A surface Ir atom (bonded to 9 Ir, and to Co of the adsorbate; level with the adsorbate-free surface's top heavy atom; one of 3 alike) beside reacted CoCp(CO)2 (split into C5H5Co (on Ir) and 2 × CO (on Ir)) on adsorbate-free Ir(111) (adsorption density 0.98 nm⁻²) was studied in RPBE ΔSCF on r²SCAN+rVV10 geometries (remark: its lab check passed, but had no case like this; other products may be lower), where its Ir 4f7/2 core-level binding energy relative to EF (calibrated against one experimental peak) equals 60.46 eV and its Ir 4f7/2 binding energy shift relative to the substrate peak equals -0.34 eV.